SrPdS2O (space group Cmcm, orthorhombic); MACE-MPA-0 (machine-learned potential); ΔEf: -1.1 eV atom⁻¹